Calculated properties

formula; symmetry; system; method; result
CaSn2S5 (calcium tin sulfide); Pmmn; -; N12; calculated lowest direct band-gap energy E_dir 1.282 eV
Br4Cl2Rb2Te; I4/m; -; rev-vdW-DF2; calculated lowest direct band-gap energy E_dir 2.344 eV
Br2CY2; R-3m; 2D sheet, 3-layer; HSE06+D3; calculated lowest direct band-gap energy E_dir 1.706 eV
Cd4MgSe2Te3; R3m; (11-20) face, t_film = 8.9 Å; DFT-HSE06; calculated lowest direct band-gap energy E_dir 2.280 eV
AlCdSSb; R3m; -; HISS; "calculated lowest direct band-gap energy E_dir 1.340 eV; hole effective mass (harmonic mean over directions) 0.245 m_0"
BiRhBr6 (bismuth rhodium bromide); C2; 2D sheet, 2-layer; HSE06+D3; calculated lowest direct band-gap energy E_dir 2.731 eV
CaPb2Te3 (calcium lead telluride); Immm; (010) face, t_film = 16.0 Å; vdW-DF3-opt1; calculated lowest direct band-gap energy E_dir 1.327 eV
Na2SrO2 (sodium strontium oxide); P-3m1; (11-20) face, t_film = 7.5 Å; HISS+SOC; calculated lowest direct band-gap energy E_dir 3.626 eV
CuIrS2 (copper iridium sulfide); R-3m; -; HSE12s; calculated lowest direct band-gap energy E_dir 2.554 eV
Li2O (lithium oxide); P42/mnm; (001) face, t_film = 4.6 Å; HISS; calculated lowest direct band-gap energy E_dir 4.776 eV
Ga2InP2Sb; Imm2; (010) face, t_film = 8.2 Å; DFT-HSE06; calculated lowest direct band-gap energy E_dir 0.975 eV
Sr5Se4Te; I4/m; -; DFT-HSE06; calculated lowest direct band-gap energy E_dir 3.260 eV